Simulation summary

* InGe2TaTe8 (space group Cm, No. 8), +1.5% strain applied along the [010] axis: optB88-vdW DOS near E_F (about ±0.4 eV) 0.328 states/eV per atom
* CoNi4Si10 (space group I4/m), at 5 GPa: SCAN DOS near E_F (about ±0.4 eV) 0.190 states/eV per atom